First-principles data

1. CoRuTa (Imma): vdW-DF-C09 (remark: doubtful: it includes the strain energy of another functional's geometry) energy of mixing from TaCo2 and TaRu2 in the Fd-3m structure -7.542 meV/atom